{"compound": "surface formed by adsorbing H atoms on bare bixbyite In2O3(111) at an areal density of 6.8 nm⁻²", "system": "cell area 1.78 nm²", "method": "r²SCAN+rVV10", "remark": "a rebuilt layer, which a real surface needn't reach; electrons probably enter the slab's conduction band, so it's sensitive to the cell and method", "average Bader atomic charge before the modification, for lifted surface In bonded to 1 of the added H [e]": 1.89, "average Bader atomic charge after the modification, for lifted surface In bonded to 1 of the added H [e]": 0.33}
{"compound": "initially bare Al(100), after adsorbing 18.9 N per nm²", "system": "1.27 nm² cell", "method": "r²SCAN+rVV10", "remark": "a rebuilt layer, which a real surface needn't reach", "average Bader atomic charge before the modification, for lifted surface Al bonded to 4 of the added N [e]": 0.00, "average Bader atomic charge after the modification, for lifted surface Al bonded to 4 of the added N [e]": 2.49, "Al–Al distance prior to modification, averaged over the intact back bonds of a lifted surface Al that ends up bound to 4 added N [Å]": 2.847, "bond length d_avg after modification (unbroken backbonds to Al neighbors, lifted surface Al coordinated to 4 added N) [Å]": 2.883}
{"compound": "a rearranged form of α-cristobalite SiO2(101) with NH2, after replacing 1.2 NH2 per nm² by F", "system": "1.63 nm² cell", "method": "r²SCAN+rVV10", "remark": "the surface is metastable, as it has a lower form", "average Bader charge, before surface modification, on surface Si atoms that receive 1 added F [e]": 3.33, "avg. Bader partial charge, surface Si carrying 1 added F, after modification [e]": 3.37, "pre-modification average Si–O back-bond distance (bonds that remain unbroken) at surface Si sites that bind 1 added F [Å]": 1.622, "mean Si–O back-bond length after modification, intact back bonds of surface Si bonded to 1 added F [Å]": 1.607}
{"compound": "F-covered Pd(111) at a coverage of 30.5 F atoms/nm², starting from the clean surface", "system": "cell area 0.79 nm²", "method": "r²SCAN+rVV10", "remark": "a rebuilt layer, which a real surface needn't reach; its electronic state is in doubt; r2SCAN+rVV10's magnetism here may be an artefact", "average Bader charge, before surface modification, on surface Pd atoms that receive 1 added F [e]": 0.03, "avg. Bader partial charge, surface Pd carrying 1 added F, after modification [e]": 0.17, "⟨d(Pd–Pd)⟩ of the intact back bonds before modification for surface Pd bonded to 1 of the added F atoms [Å]": 2.750, "mean Pd–Pd back-bond length after modification, intact back bonds of surface Pd bonded to 1 added F [Å]": 2.787}
{"compound": "fluorinated rutile GeO2(110), with 5.6 terminal F and 5.6 bridging F per nm², after adsorbing 7.5 HF per nm²", "system": "1.07 nm² cell", "method": "r²SCAN+rVV10", "remark": "a rebuilt layer, which a real surface needn't reach; sensitive to the slab's thickness", "average Bader atomic charge before the modification, for lifted surface O bonded to 2 of the added H [e]": -1.29, "average Bader atomic charge after the modification, for lifted surface O bonded to 2 of the added H [e]": -1.21, "average length of the intact O–Ge back bonds before surface modification (lifted surface O bonded to 2 added H) [Å]": 1.863, "average post-modification O–Ge bond distance over the unbroken backbonds of lifted surface O coordinated to 2 added H [Å]": 1.912}
{"compound": "Ge(100)-(2×1), with one H on each dimer atom, after adsorbing 12.5 O per nm²", "system": "1.28 nm² cell", "method": "r²SCAN+rVV10", "remark": "a rebuilt layer, which a real surface needn't reach", "average Bader charge, before surface modification, on surface Ge atoms that receive 3 added O [e]": 0.31, "avg. Bader partial charge, surface Ge carrying 3 added O, after modification [e]": 1.87, "⟨d(Ge–Ge)⟩ of the intact back bonds before modification for surface Ge bonded to 3 of the added O atoms [Å]": 2.447, "mean Ge–Ge back-bond length after modification, intact back bonds of surface Ge bonded to 3 added O [Å]": 2.432}
{"compound": "β-Si3N4(0001) with 6.0 OH and 6.0 NH per nm², after adsorbing 4.0 HCl per nm²", "system": "cell area 1.50 nm²", "method": "r²SCAN+rVV10", "remark": "a rebuilt layer, which a real surface needn't reach; the starting surface has a lower form", "average Bader charge, before surface modification, on surface N atoms that receive 1 added H [e]": -2.27, "avg. Bader partial charge, surface N carrying 1 added H, after modification [e]": -1.97, "pre-modification average N–Si back-bond distance (bonds that remain unbroken) at surface N sites that bind 1 added H [Å]": 1.717, "mean N–Si back-bond length after modification, intact back bonds of surface N bonded to 1 added H [Å]": 1.788}